Nb2Zr6O17 (C2, No. 5) was studied in r²SCAN, where its flatness of the equilibrium shape equals 1.16 and its sphericity of the equilibrium shape equals 0.917. Within r²SCAN+rVV10, Mg4TeSe3 (R3m, No. 160) is found to have a flatness of the equilibrium shape of 1, a mean surface energy of the equilibrium shape of 0.55 J/m² and a sphericity of the equilibrium shape of 0.905. Within r²SCAN+rVV10, Cd5TeS4 (P3m1, No. 156) is found to have a flatness of the equilibrium shape of 1, a mean surface energy of the equilibrium shape of 0.515 J/m² and a formation energy of a 5 nm particle of -0.576 eV per atom. Within r²SCAN+rVV10, rhombohedral perovskite AlBiO3 is found to have a flatness of the equilibrium shape of 1. Bi4Ba3 (Fdd2, No. 43) was studied in r²SCAN+rVV10 (remark: with most of the surface rearranged), where its flatness of the equilibrium shape equals 1.05. hexagonal CdTe was studied in r²SCAN+rVV10, where its flatness of the equilibrium shape equals 1 and its mean surface energy of the equilibrium shape equals 0.40 J/m². Within r²SCAN+rVV10, Zn5Te4S (Imm2, No. 44) is found to have a flatness of the equilibrium shape of 1.01. Mg3MoN4 (Pmn21) was studied in r²SCAN, where its flatness of the equilibrium shape equals 1.17 and its mean surface energy of the equilibrium shape equals 1.43 J/m². Within LDA, Hg8Bi (P-1) is found to have a flatness of the equilibrium shape of 1.09, an elongation of the equilibrium shape of 1.11 and a formation energy of a 5 nm particle of 0.101 eV per atom. Within r²SCAN, InSb3F18 (P-3c1, No. 165) is found to have a flatness of the equilibrium shape of 1. Within r²SCAN, Li2SiOS2 (Cmc21) is found to have a flatness of the equilibrium shape of 1.89, a share of the equilibrium shape on its main form of face of 44 %, a mean surface energy of the equilibrium shape of 0.33 J/m² and a formation energy of a 5 nm particle of -1.672 eV per atom. Within r²SCAN, Ti4La4BaO15 (P3c1, No. 158) is found to have a flatness of the equilibrium shape of 1.05. Within r²SCAN, Cd3ZnO4 (Pmn21) is found to have a flatness of the equilibrium shape of 1.003, a share of the equilibrium shape on its main form of face of 27 % and a mean surface energy of the equilibrium shape of 1.04 J/m². Within r²SCAN+rVV10, wurtzite-stannite ZnCu2GeS4 (Pmn2_1, No. 31) is found to have a flatness of the equilibrium shape of 1.3 and a mean surface energy of the equilibrium shape of 0.576 J/m². Within r²SCAN+U, Mo7La7O30 (R-3, No. 148) is found to have a flatness of the equilibrium shape of 1, a share of the equilibrium shape on its main form of face of 77 % and a mean surface energy of the equilibrium shape of 0.59 J/m². CuHg2AlTe4 (Pmn21) was studied in r²SCAN+rVV10, where its flatness of the equilibrium shape equals 1.127, its share of the equilibrium shape on its main form of face equals 45 %, its mean surface energy of the equilibrium shape equals 0.32 J/m² and its formation energy of a 5 nm particle equals -0.190 eV per atom. Within r²SCAN, Ca3Ti2O7 (Cmc21) is found to have a flatness of the equilibrium shape of 1.03, a share of the equilibrium shape on its main form of face of 29 % and a mean surface energy of the equilibrium shape of 1.09 J/m². Li2GeOS2 (Cmc2_1, No. 36) was studied in r²SCAN, where its flatness of the equilibrium shape equals 2.419, its share of the equilibrium shape on its main form of face equals 51 %, its mean surface energy of the equilibrium shape equals 0.26 J/m² and its formation energy of a 5 nm particle equals -1.317 eV per atom. Within r²SCAN+rVV10, Cu2ZnSiS4 (Pmn21) is found to have a flatness of the equilibrium shape of 1.346, a mean surface energy of the equilibrium shape of 0.59 J/m² and a formation energy of a 5 nm particle of -0.586 eV per atom. AlGaAsP (R3m, No. 160) was studied in r²SCAN+rVV10, where its flatness of the equilibrium shape equals 1 and its mean surface energy of the equilibrium shape equals 1.01 J/m². ZrHf3O8 (P1, No. 1) was studied in r²SCAN, where its flatness of the equilibrium shape equals 1.13, its share of the equilibrium shape on its main form of face equals 22 % and its sphericity of the equilibrium shape equals 0.876. Cd5TeSe4 (P3m1) was studied in r²SCAN+rVV10, where its flatness of the equilibrium shape equals 1. Within r²SCAN+rVV10, SnAg2Se2S (Cmc2_1, No. 36) is found to have a flatness of the equilibrium shape of 1.423, a share of the equilibrium shape on its main form of face of 39 % and a mean surface energy of the equilibrium shape of 0.35 J/m². CuPt-ordered GaInP2 (R3m, No. 160) was studied in r²SCAN+rVV10, where its flatness of the equilibrium shape equals 1.